| Crystal | Symmetry | Functional | Result |
|---|---|---|---|
| Ni6Zr3Si2 | Im-3m | DFT (r2SCAN) | principal component of the electric field gradient at the zirconium site 1.46 ×10²¹ V/m²; η_Q(Zr) 0.00; abs(C_Q) for Zr 6.20 MHz; highest-frequency Zr NQR line 1.86 MHz; principal component of the electric field gradient at the nickel site -1.33 ×10²¹ V/m²; η_Q(Ni) 0.72 |
| C15H13Br2MnN3 | P-1 | r2SCAN+rVV10 | principal component of the electric field gradient at the manganese site 1.56 ×10²¹ V/m²; η_Q(Mn) 0.70; abs(C_Q) for Mn 12.4 MHz; highest-frequency Mn NQR line 3.46 MHz |
| ordered Cs1.5Rb0.5CdCl4 | P-3m1 | r2SCAN+rVV10 | principal component of the electric field gradient at the rubidium site -4.62 ×10²¹ V/m²; η_Q(Rb) 0.00; abs(C_Q) for Rb 14.9 MHz; highest-frequency Rb NQR line 7.45 MHz; principal component of the electric field gradient at the cadmium site -7.80 ×10²¹ V/m²; η_Q(Cd) 0.00 |
| ordered Zr0.5Ti0.5As0.5P0.5 | P6_3mc | DFT (r2SCAN) | principal component of the electric field gradient at the zirconium site -2.39 ×10²¹ V/m²; η_Q(Zr) 0.00; abs(C_Q) for Zr 10.2 MHz; highest-frequency Zr NQR line 3.06 MHz; principal component of the electric field gradient at the titanium site -1.76 ×10²¹ V/m²; η_Q(Ti) 0.00 |